## tetragonal Ag$_{8}$As(100) slab (I4/mmm, no. 139), 8.7 Å thick film
HSE results
remark: doubtful
WF: 4.28 eV